First-principles data

Pd3NiGe2Si2 (Pm) was studied in DFT-r2SCAN (remark: doubtful: it includes the strain energy of another functional's geometry), where its ΔE_mix vs. Pmc21 Ni2GeSi and Pmc21 Pd2GeSi equals 20.80 meV per atom.